Ag2HgGeSe2Te2 (C2), Ni(Ag), 1/8 substitution; DFT (LDA) (remark: doubtful); cell spin magnetic moment: 0.218 μ_B; largest on-site spin moment: 0.167 μ_B
ZnSbI (Cmcm), neutral I(Zn), 30-atom supercell; DD-RSH-CAM (remark: doubtful: the k-mesh, or the interpolation on it, may be too coarse); cell spin magnetic moment: 1 μ_B; largest on-site spin moment: 0.072 μ_B
NiRe2O8 (P-3m1), neutral Ni(Re), 33-atom supercell; LDA+U; cell spin magnetic moment: 7 μ_B; largest on-site spin moment: 1.715 μ_B
In3Al3P5Sb (Cm), neutral V(P) (site 4 of 5), 36-atom supercell; DFT (LDA) (remark: doubtful); cell spin magnetic moment: 0.000 μ_B; largest on-site spin moment: 0.000 μ_B
RuIr3 (I4/mmm), Co(Ru), 1/8 substitution; DFT (PBEsol) (remark: doubtful); cell spin magnetic moment: 1.91 μ_B
Sc5GaN6 (C2/m), neutral V(Sc) (site 1 of 3), 36-atom supercell; DFT (r2SCAN) (remark: doubtful: the moment doesn't fit the electron count, so bands are partly filled on this k-mesh); cell spin magnetic moment: 1.155 μ_B; largest on-site spin moment: 0.184 μ_B
chalcopyrite CuAlSe2, C(Se), 12.5% C-doped; DFT (LDA); cell spin magnetic moment: 0.003 μ_B; largest on-site spin moment: 0.001 μ_B
Sc7GaN8 (C2/m), neutral Sc vacancy (site 2 of 4), 32-atom cell; DFT (r2SCAN) (remark: doubtful: the moment doesn't fit the electron count, so bands are partly filled on this k-mesh); cell spin magnetic moment: 1.611 μ_B; largest on-site spin moment: 0.318 μ_B
Zr2CoNi9 (P4/mmm), neutral Zr vacancy, 48-atom cell; BEEF-vdW (remark: doubtful); cell spin magnetic moment: 17.06 μ_B
InGaZnO4 (R3m), Fe(Ga), 1/7 substitution; DFT (PBEsol); cell spin magnetic moment: 5 μ_B; largest on-site spin moment: 3.765 μ_B
ZrCl2I2 (P2/c), neutral Cu interstitial, 30-atom cell; rVV10 (remark: doubtful); cell spin magnetic moment: 1 μ_B
K3YCl6 (R-3), neutral Cl(i), 30-atom supercell; DFT (LDA); cell spin magnetic moment: 1 μ_B; largest on-site spin moment: 0.451 μ_B
chalcopyrite CdSiAs2 (I-42d), Au substituting for Cd, 1 in 10; WC (remark: doubtful); cell spin magnetic moment: 0.292 μ_B; largest on-site spin moment: 0.039 μ_B
Ti3MnFe2 (P4/mmm), neutral V(Ti) (next to 8 Fe), 24-atom supercell; DFT (r2SCAN) (remark: doubtful: a reported test of magnetic order or of stability may not show what is said of it); cell spin magnetic moment: 9.117 μ_B
Cs2RbInI4 (P2/m), S(I) (next to 3 Cs, 1 In and 2 Rb), 1/16 substitution; DFT (PBEsol); cell spin magnetic moment: 1 μ_B; largest on-site spin moment: 0.208 μ_B
CsNbCl6 (R-3m), Ti(Nb), 1/4 substitution; mBEEF; cell spin magnetic moment: 1 μ_B; largest on-site spin moment: 0.118 μ_B